r2SCAN run on CuGe2As3 (space group Cc) (remark: −2.45 eV on another face) finished: r2SCAN adsorption energy of O relative to that of OOH = -2.15 eV